DFT results

Crystal  Space group  System  Method  Result
ordered In0.4Al0.6P0.2As0.8  P1  neutral antisite P on the In sublattice (next to 4 As), periodic cell with 30 atoms  HSE06  computed width of the largest electronic gap close to EF 0.698 eV; computed HOMO-LUMO gap 0.659 eV
RbNbCl6  R-3  -  N12-SX  computed min. direct gap 3.680 eV
Cu2Sb2Se5  C2/m  -  r2SCAN+D3(BJ)  a-axis length 17.45 Å; b-axis lattice constant 3.938 Å; lattice parameter c 6.473 Å; calculated density 5.776 g/cm³; average nearest-neighbor distance 2.418 Å; conventional unit-cell parameter β 98.45 degrees
Sr2MgIr3Sb4  C222  Fe substitutional on Ir (4-fold site), 1 of 9 replaced  r2SCAN+rVV10  DOS within ~0.4 eV of EF 0.434 states/eV per atom; spin polarization near the Fermi level -6.07 %; net spin magnetisation per cell 3.263 μB; maximum site-projected spin moment 3.110 μB
ordered In0.4Ga0.6As0.8Sb0.2  I-4m2  neutral As self-interstitial, periodic cell with 30 atoms  LDA  computed HOMO-LUMO gap 0.000 eV
Rh5Co  P-3m1  -  PBEsol  lowest zone-center optical phonon frequency (negative if imaginary) 75.66 cm-1
CdInAsS  R3m  (11-20) surface, 10.6 Å film  HISS  E_vac − E_CBM 3.92 eV
Ca2HfIr3  P63/mmc  (10-10) surface plane, film thickness 14.7 Å  HSE06  computed bandgap energy 0.00 eV
Fe5As  Cmmm  (0 1 0) surface plane, film thickness 5.9 Å  BEEF-vdW  DOS within ~0.2 eV of EF 1.127 states/eV per atom; spin polarization near the Fermi level -40.62 %; maximum site-projected spin moment 2.658 μB
BaPt4In6  I-42m  (0 0 1) surface plane, film thickness 14.9 Å  PBEsol  work function Φ 4.04 eV
Y3Sb2S  P-3m1  -  HSE06  computed bandgap energy 0.00 eV
Ir2NiGe4  -  (001) film, about 11 Å thick (on the ordered crystal's own axes), with Ru for the outermost Ir  LDA  DOS within ~0.2 eV of EF 0.621 states/eV per atom
Ti6Al2O  Fm-3m  Pb substitutional on Ti, 1 of 24 replaced  PET-MAD-S 1.6 (machine-learned potential)  substitution energy E_sub 2.26 eV
Y8Ag2Ga  -  (100) surface slab, slab thickness of about 8 Å, surface indexed in the ordered cell  LDA  DOS within ~0.2 eV of EF 1.324 states/eV per atom
ordered W0.5Mo0.5S0.5Se1.5  P2/m  2D sheet, 2 ML  HISS  E_vac − E_CBM 4.06 eV
HfFeIrGa  F-43m  (1 1 0) surface plane, film thickness 6.5 Å  HSE06  maximum site-projected spin moment 2.771 μB